First-principles data

triclinic Hf1 O4 Zr1 (P-1, no. 2), P-on-O substitution, ordered alloy, Wyckoff 2i, site environment 1 Hf + 2 Zr + 1 O, d_avg = 2.20 Å
functional: DD-RSH-CAM
nearest-neighbor P-Zr distance (charge state -1): 2.40 angstrom
Δr(P) from the lattice site, q = -1: 0.93 angstrom

third transition state in the aqueous cleavage of the Si-N bond of Si(NH2)3-NHSiH3 (a cluster model of silicon nitride) by HO2⁻ (keeping its O-O bond), 3 further explicit waters, etchant at 1 mol/L, associative path; at this point: Si-N breaks and H transfer
functional: ωB97M-V/SMD//B3LYP-D4
Wiberg bond order (WBO) of the silicon–nitrogen bond to the leaving group: 0.24
IAO atomic charge at the Si centre: 1.73 e
partial charge on the leaving nitrogen from intrinsic atomic orbital analysis: -0.96 e

H-covered Si(001)-2×1, band of the bend of SiH bonded to two Si (mixed with the bend of H bonded to two Si; the lower in wavenumber of 2 such; one mode per cell) at the reacting site after the step H* + H* → H2(g) (with both atoms from the first of two neighbouring top atoms that aren't dimerised (SiH-H and SiH-H); each site atom also has an outer H), 2.4 nm² cell
functional: r2SCAN+rVV10
remark: the product may have lower forms
ν̃_harm: 477 cm-1
harmonic frequency with H replaced by D: 339 cm-1

Al, substitutional P
functional: r2SCAN
remark: the same calculation in PBEsol missed its lab check
V_rel: -2.1 Å^3
strain derivative of the formation energy under tensile biaxial strain in the (111) plane: 14 meV/%
strain derivative of the defect formation energy under uniaxial tension along [100]: 4 meV/%

O-deficient, Er-doped monoclinic ZrO2 (P21/c), 6.25% of cation sites holding Er and 1.56% of O sites empty for charge neutrality, 0 GPa, Zr30Er2O63 quasirandom supercell, single configuration
functional: LDA
remark: not checked against measurements
mean electronic dielectric constant: 5.19

Al,F-codoped polar orthorhombic HfO2 (Pca2₁) with Al on 3.12% of cation sites and F on 1.56% of anion sites, 0 GPa, Hf31AlO63F quasirandom supercell, single configuration
functional: r2SCAN
remark: not checked against measurements
unit-cell parameter a: 5.254 angstrom
b: 5.019 angstrom
c-axis lattice parameter: 5.057 angstrom

amorphous Ga-Zn oxide (Ga:Zn = 1:5), O atom (bonded to 3 Zn at 1.87 to 1.93 Å), defect-free, quenched sample 2
functional: HSE06 on r2SCAN geometries
remark: such values missed their lab check; a learned potential made the glass
C_Q(¹⁷O): 3.20 MHz

pre-reactive complex of the abstraction TaBr5 + SiH3 → TaBr4 + SiH3Br in the gas phase, total electron spin 1/2
functional: PW6B95-D3(BJ)//ωB97X-D3(BJ)
remark: not checked against measurements; strong spin-orbit coupling is left out
298 K enthalpy referenced to the isolated reactants: -24.8 kJ/mol

additional O atom in a-Mo2C, in one cell, at the most stable site, with nearby atoms Mo 2.05, Mo 2.05, Mo 2.06, Mo 2.06, Mo 2.25 Å away, without zero-point energy
functional: RPBE on rescaled r2SCAN geometries
remark: not checked against measurements; a learned potential made the glass
absorption energy per atom at the most stable site relative to triplet-state O2 gas: -1.82 eV

HfO2 (Pca21), Al on Hf's site, charge +1, spin 1, about C1 symmetry, nucleus: O with 1 Al at 2.02 Å and 2 Hf at 2.16 to 2.31 Å, with the most spin, mean of 2 alike
functional: DD-PBE0 on HSE06 geometries
remark: a lower, rearranged state exists; the electron may be partly the host's own
¹⁷O A_iso: -22.9 MHz
anisotropic part b of the ¹⁷O hyperfine interaction (A∥ = a_iso + 2b): -60.0 MHz
nuclear quadrupole coupling constant of ¹⁷O: -13.0 MHz
Voronoi atomic spin population ρ: 0.795 electrons

OH-covered bixbyite In2O3(111), bridging OH site density 3.4 per nm², reaction O-H* + Si2Cl6 → O-Si(SiCl3)Cl2* + HCl (first ligand exchange; SiCl3 = trichlorosilyl), 1.78 nm² supercell
functional: HSE06-D3(BJ)//r2SCAN+rVV10
remark: r2SCAN+rVV10 missed its lab check on barriers; other bonds change too
activation energy from the adsorbed state: 0.43 eV
ETS − E(separated reactants): -1.43 eV
overall energy barrier including desorption (largest rise from any state to a later one): 0.76 eV

β-Ta2H (C222), r2SCAN structure, axes a < b < c
functional: r2SCAN + Boltzmann transport with a constant relaxation time
remark: this method missed its lab check on Hall coefficients for a constant mean free path
low-field ordinary Hall constant at 295 K for a field applied along the a direction (positive if hole-like): 1.44 ×10⁻¹⁰ m³/C
initial slope dρ_H/dB of the ordinary Hall resistivity for B ∥ b at 295 K (negative if electron-like): 1.01 ×10⁻¹⁰ m³/C
ordinary part of the weak-field Hall coefficient at 295 K for H//c (RH < 0 if electron-like): 0.378 ×10⁻¹⁰ m³/C
orientationally averaged weak-field ordinary Hall coefficient at 295 K: 0.944 ×10⁻¹⁰ m³/C

reaction O2* → 2 O* on Ru(0001) precovered with 2.0 tmm per nm², 1.02 nm² cell, tmm: trimethylenemethane
functional: harmonic transition-state theory on rev-vdW-DF2
remark: this method missed its lab check on clean surfaces' barriers; no saddle, as the path falls straight to the products
common logarithm of the rate constant of the back reaction in s⁻¹ per site, at 300 °C and unit coverages: -17.1

two-atom system of uncharged Si and I in free space, lowest state found, head-on (180° c.m. scattering), c.m. energies
functional: scalar-relativistic CCSD(T)
remark: not checked against measurements
classical turning point at 1000 eV: 0.563 angstrom

bare Mo(110) surface, diethyl sulfide adsorbed, surface cell area 1.12 nm²
functional: r2SCAN+rVV10
molecular adsorption energy (negative if bound): -2.35 eV

acetic acid adsorbed on amorphous SiO2 with 4.1 OH per nm², associative (non-dissociative) adsorption at 0.69 nm⁻²
functional: r2SCAN+rVV10
remark: one small patch, and a learned potential made the glass; the surface is metastable, as it has a lower form
E_def(surface): 0.17 eV
adsorbate strain energy (distortion/interaction analysis): 0.05 eV
interaction term of the adsorption energy, with adsorbate and surface in their deformed geometries: -1.32 eV
non-local van der Waals contribution to the adsorption energy: -0.25 eV

diamond (C), substitutional Mn, -1 charge state, excluding phonon scattering by free carriers
functional: r2SCAN + T-matrix and Boltzmann transport
remark: this method missed its lab check on dopants that give free carriers
lattice contribution to the thermal conductivity at 300 K with 1 × 10¹⁷ defects per cm³: 2320 W/mK
phonon heat conductivity for 1 × 10¹⁸ defects per cubic centimetre at 300 K: 2170 W/mK
300 K lattice thermal conductivity at a defect density of 1E19 cm-3: 1520 W/mK
κL at 300 K with 1 × 10²⁰ defects/cm³: 606 W/mK

thermal ALD of Rh on Rh(211) from Rh(CH2CHCH2)3, then N2H4, doses: 10 Pa for 2 s then 100 Pa for 10 s, with 5 s purges
functional: a mean-field microkinetic model on optB88-vdW//rev-vdW-DF2 (worse than guessing on published processes)
remark: this model missed its lab check; every site acts as a step edge in the model; the precursor already loosens a ligand as it lands; the model has no sink for the precursor's carbon, so any that stays limits growth; self-limited growth
net growth per cycle of rhodium at a deposition temperature of 400 °C: 1.6 atoms/nm²

6.25 cat.% W-doped tetragonal Hf0.5Zr0.5O2 (P42/nmc) with compensating vacancies on 3.12% of cation sites, 0 GPa, Zr15Hf14W2O64 quasirandom supercell, single configuration
functional: HSE06 on r2SCAN+rVV10 geometries
remark: not checked against measurements; the tetragonal cell is distorted, and is tetragonal only on average
computed band-gap energy (counting any defect levels): 4.38 eV

a 3-atom Mo cluster on β-Si3N4(10-10) with 4.5 NH2 and 4.5 NH per nm²
functional: r2SCAN+rVV10
remark: this method missed its lab check; reactions weren't searched for, so a lower one may exist
energy difference E(surface bonds broken) − E(lowest intact form): -1.20 eV

freestanding 2H-MoS2 monolayer with neighboring Mo and S vacancies
functional: HSE06
remark: the spin is unsure; such sites, shapes and spins missed their lab check
total magnetic moment (spin only) in charge state -2: 0.0 Bohr magnetons

amorphous oxide with a metal composition of In:Ga:Zn = 1:1:4, O atom (neighbours Ga at 1.84 Å (which has 4 O), Zn at 1.94 Å (4 O), Zn at 2.00 Å (4 O), In at 2.41 Å (5 O)), non-defective cell, melt-quench realization 3, spectrum broadened by 1 eV, photon energies calibrated using the experimental ZnO peak
functional: r2SCAN with a full core hole
remark: such values missed their lab check; a learned potential made the glass
oxygen K-edge photoabsorption onset (defined by σ reaching 0.25 Mb): 532.32 eV
O K-edge XAS centroid (528–548 eV): 538.64 eV
O K-edge XAS peak position (1st of 2 peaks): 536.7 eV
E_peak (O K-edge XAS, 2nd of 2 peaks): 543.9 eV

the reaction CH3CH2CHCH* → CH3CHCHCH* + H* on Si-terminated PtSi(011) (axes b < a < c)
functional: harmonic transition-state theory on optB88-vdW//rev-vdW-DF2
remark: the same calculation in rev-vdW-DF2 missed its lab check on barriers
log10 of the forward rate constant in s⁻¹ at 200 °C: 5.6
log10 of the forward rate constant in s⁻¹ at 300 °C: 6.7
log10 of the forward rate constant in s⁻¹ at 400 °C: 7.6
common logarithm of the rate constant of the back reaction in s⁻¹ per site, at 300 °C and unit coverages: 1.5

orthorhombic Ru2 Si1 (Pnma, no. 62)
functional: RPBE
remark: not checked against measurements
electron-phonon coupling constant λ: 0.438
λtr along the a axis: 0.430
λtr along the b axis: 0.444
transport EPC constant λtr (c axis): 0.446
ω_log: 18.3 meV